Calculated properties

## TiMnF6 (space group Fm-3m, #225), -1% strain applied along the [111] axis
r2SCAN results
calculated E_gap: 1.72 eV

## Ga2ZnCuLa (space group I-4m2, #119)
MACE-MPA-0 (machine-learned potential) results
remark: without LO-TO splitting
highest-frequency Γ mode without LO–TO splitting: 194 cm^-1